Computed values

| Crystal | System | Theory | Remark | Lower-bound log10 uptake selectivity (rate on bare Ge over rate on SiO₂) at 400 °C | Lower-bound log10 uptake selectivity (rate on bare Ge over rate on SiO₂) at 500 °C | Lower-bound log10 uptake selectivity (rate on bare Ge over rate on SiO₂) at 600 °C | log₁₀ of the bare Ge to SiO₂ uptake-rate ratio at 400 °C (upper limit) | log₁₀ of the bare Ge to SiO₂ uptake-rate ratio at 500 °C (upper limit) | log₁₀ of the bare Ge to SiO₂ uptake-rate ratio at 600 °C (upper limit) |
|---|---|---|---|---|---|---|---|---|---|
| clean Ge(100)-p(2×2) with buckled dimers vs. amorphous SiO₂ with 4.1 OH/nm² | initial uptake of (tert-butyl)phosphine with no inhibitor, precursor at 10 Pa | transition-state theory on HSE06-D3(BJ)//r2SCAN+rVV10 (no better than guessing on published processes) | r2SCAN+rVV10 missed its lab check on sticking probabilities; first steps on ideal surfaces, not a film's selectivity; one patch of a glass that a learned potential made; the limits are for a further step that takes 1 s or no time; the slab has a lower form; this approach missed its lab check on selectivity; uptake on SiO2 may be too low; uptake on bare Ge may be too low | 14.1 | 10.7 | 8.1 | 20.3 | 18.1 | 16.2 |